DFT results

When Zr2Ti3NbN6 (Pmm2) is calculated with mBEEF, the density of states within about 0.4 eV of the Fermi level is 0.418 states/eV per atom.
We ran r2SCAN on Sb6TeSe3 (Pm) and found that its density is 6.153 g/cm³, its mean distance to the nearest neighbour is 2.886 Å, its lattice constant a is 7.220 Å, its lattice constant b is 4.166 Å, its lattice constant c is 10.34 Å and its β of the conventional cell is 108.2 °.
We ran HSE06 on RbK3Na2Li2Te4 (Fmm2, #42) and found that its energy of mixing from K2NaLiTe2 and Rb2NaLiTe2 in the P-4m2 structure is 2.013 meV/atom.
We ran rev-vdW-DF2 on the Cu_{Pd}^0 defect (site 1 of 2) in Pd6CuGa (P4/mmm, #123) (supercell of 32 atoms) and found that its density of states within about 0.4 eV of the Fermi level is 0.881 states/eV per atom.